Crystal & Symmetry & System & Method & Result \\
\hline
PdNiGeSi & Pmn2$_{1}$, orthorhombic & - & PET-OMat-S (machine-learned potential) & atomic volume 14.4 A^3/atom \\
ScInN$_{2}$ & P4/mmm, tetragonal & (1 1 0) facet, d$_{slab}$ = 4.5 Å & PBE0 & calculated direct band gap 2.177 eV \\